Simulation summary

1. Cd$_2$Na$_2$Se$_2$S (C2/m): r2SCAN + spin-orbit coupling valence spin splitting 0.00 meV, valence spin splitting coefficient α 0.00 eV Å, conduction spin splitting 0.00 meV, conduction spin splitting coefficient α 0.00 eV Å
2. La4Au3O4Cl (Amm2): r2SCAN + spin-orbit coupling valence spin splitting 40 meV, conduction spin splitting 60 meV
3. ThCsTe$_2$Br (P2$_1$/m): r2SCAN + spin-orbit coupling valence spin splitting 0.00 meV, valence spin splitting coefficient α 0.00 eV Å, conduction spin splitting 0.00 meV, conduction spin splitting coefficient α 0.00 eV Å
4. C$_{11}$H$_{10}$Cl$_2$CuIN$_2$S$_2$ (P-1): r2SCAN + spin-orbit coupling valence spin splitting 0.00 meV, valence spin splitting coefficient α 0.00 eV Å, conduction spin splitting 0.00 meV, conduction spin splitting coefficient α 0.00 eV Å
5. K2PdH6 (Fm-3m): r2SCAN + spin-orbit coupling valence spin splitting 0.00 meV, valence spin splitting coefficient α 0.00 eV Å, conduction spin splitting 0.00 meV, conduction spin splitting coefficient α 0.00 eV Å
6. Cu$_6$GeWSe$_8$ (P6$_3$mc): r2SCAN + spin-orbit coupling valence spin splitting 0.00 meV, conduction spin splitting 0.00 meV, conduction spin splitting coefficient α 0.12 eV Å
7. BeMgNaF$_5$ (C2/c): r2SCAN + spin-orbit coupling valence spin splitting 0.00 meV, valence spin splitting coefficient α 0.00 eV Å, conduction spin splitting 0.00 meV, conduction spin splitting coefficient α 0.00 eV Å
8. Bi$_3$CsSe$_5$ (Pnma): r2SCAN + spin-orbit coupling valence spin splitting 0.00 meV, valence spin splitting coefficient α 0.00 eV Å, conduction spin splitting 0.00 meV, conduction spin splitting coefficient α 0.00 eV Å